DFT results

RhPtNiGa (F-43m), (110) surface, 8.4 Å film by r2SCAN → computed E<sub>gap</sub> 0.00 eV
ordered Ta<sub>0.5</sub>Nb<sub>0.5</sub>W (No. 123), Hf<sub>Ta</sub>, 1 out of 8 by LDA (remark: doubtful: it includes the strain energy of another functional's geometry) → substitution energy 0.53 eV
Se<sub>4</sub>SnTa<sub>2</sub> (No. 44), (100) surface plane, 3.4 Å thin film by SevenNet-l3i5 (machine-learned potential) → surface energy γ 0.74 J/m^2
ordered Sn<sub>0.2</sub>Ge<sub>0.8</sub>Te (No. 8), (010) surface plane, 4.2 Å thin film by r2SCAN+rVV10 → electron affinity 3.98 eV
HgNaSe (No. 12) by LDA (remark: doubtful: it includes the strain energy of another functional's geometry) → enthalpy of formation -0.51 eV per atom
hcp elemental silver (No. 194), Sb<sub>Ag</sub>, with 5.56% antimony by WC → density of states N(E) averaged over approximately E<sub>F</sub> ± 0.4 eV 0.287 states/eV per atom
Al<sub>5</sub>Cr<sub>4</sub> (No. 139) by vdW-DF2 → V/N 14.0 Å^3/atom
BaLaAu4 (P6/mmm), (11-20) surface, 9.5 Å film by r2SCAN → mean nearest-neighbour distance 2.957 Å, separation of the film's two opposite outermost atomic planes 7.277 Å, min. internuclear distance 2.733 Å
ordered Ba<sub>0.5</sub>Sr<sub>0.5</sub>Pt<sub>4</sub>B (No. 191), C<sub>B</sub>, 1 out of 6 by r2SCAN → density of states N(E) averaged over approximately E<sub>F</sub> ± 0.4 eV 0.456 states/eV per atom
AgLaYZn (No. 216), Ni<sub>Ag</sub>, 1 out of 8 by HISS → density of states N(E) averaged over approximately E<sub>F</sub> ± 0.4 eV 0.649 states/eV per atom
Zr3Ir2PdAl3 (P-62m), (10-10) surface, 18.5 Å film by r2SCAN → mean nearest-neighbour distance 2.642 Å, separation of the film's two opposite outermost atomic planes 17.00 Å, min. internuclear distance 2.549 Å
Cd3Zn3S2Se4 (Cm), Br substituting for S (site 2 of 2), 1 in 6 by HSE06 → computed widest band gap in the vicinity of the Fermi level 1.825 eV, computed E<sub>gap</sub> (HOMO-LUMO) 0.000 eV
CoFe<sub>4</sub>Ga<sub>2</sub> (No. 166), Mn<sub>Fe</sub> (next to 3 Co, 7 Fe and 4 Ga), 1 out of 16 by r2SCAN → density of states N(E) averaged over approximately E<sub>F</sub> ± 0.4 eV 0.598 states/eV per atom, spin polarisation near the Fermi level -40.85 %, net magnetic moment of the simulation cell (spin only) 47.02 μB, maximum local spin moment 3.454 μB
ordered K<sub>0.5</sub>Na<sub>0.5</sub>LaSn<sub>2</sub>O<sub>6</sub> (No. 139) by MACE-MPA-0 (machine-learned potential) → highest zone-center phonon frequency of the computed cell 750.6 cm^-1
ordered PbS<sub>0.4</sub>Se<sub>0.6</sub> (No. 71), (010) surface plane, 12.1 Å thin film by HSEsol → computed E<sub>gap</sub> 1.61 eV
C<sub>6</sub>NbSi<sub>3</sub>Ti<sub>2</sub> (No. 156), Sc<sub>Ti</sub> (site 1 of 2), 1 out of 6 by r2SCAN → substitution energy 0.33 eV
Ag2FeSnS4 (Fmm2), Bi substituting for Sn, 1 in 4 by PBE0 → net magnetic moment of the simulation cell (spin only) 0.999 μB, maximum local spin moment 3.632 μB
CoCuNi (No. 129), (100) surface plane, 4.9 Å thin film by PBEsol → WF 4.52 eV
manganese(II) selenide (No. 186) by r2SCAN+SOC (remark: not the ground state) → total magnetic moment per atom 2.50 Bohr magnetons per atom
Ag<sub>2</sub>Al<sub>2</sub>CdInSc<sub>2</sub> (No. 65) by r2SCAN → V/N 19.3 Å^3/atom
A15 Cr<sub>3</sub>Rh (No. 223), Fe<sub>Rh</sub>, 1 out of 8 by optB88-vdW (remark: doubtful: it includes the strain energy of another functional's geometry) → substitution energy 4.28 eV
vacancy-ordered double perovskite rubidium hexachlorozirconate, (111) surface plane, 17.5 Å thin film by SevenNet-l3i5+D3(BJ) (machine-learned potential) → surface energy γ 0.15 J/m^2
Ge<sub>6</sub>Rh<sub>7</sub>Sc<sub>4</sub> (No. 229), Bi<sub>Ge</sub>, with 8.33% bismuth by PBEsol → density of states N(E) averaged over approximately E<sub>F</sub> ± 0.4 eV 0.421 states/eV per atom
CsF<sub>6</sub>LiZr (No. 149), (11-20) surface plane, 5.5 Å thin film by BEEF-vdW → electron affinity 2.70 eV